Simulation summary

rhombohedral CuBa2O2Br [#166]
functional: MACE-MPA-0+D3(BJ) (machine-learned potential)
ΔE_f: -2.21 eV/atom

trigonal Mo2SSe3 [#156]
functional: GFN1-xTB (tight binding)
remark: doubtful: it relaxed to a cell whose proportions differ from the given one's by over 8%
electron effective mass m*: 0.91 m_0